Calculated properties

amorphous InGaZnO4 (cooled at 270 K/ps), O atom (bonded to 3 In; 3.49 Å from the defect) at interstitial H (charge -1; as H on metal; nearest metals Ga at 1.7 Å, Zn at 1.8 Å, Zn at 2.6 Å, In at 3.0 Å and Ga at 3.1 Å)
functional: DFT-r2SCAN
remark: not checked against measurements; a learned potential made the glass; usually not the lowest form at this charge; without the cell's charged background, about 0.2 eV higher per unit of positive charge; with the core hole its sign may differ
initial-state O 1s binding-energy shift (relative to its element's mean in the defect-free film): -0.46 eV
initial-state O 1s binding-energy shift (relative to the same atom without the defect): -0.07 eV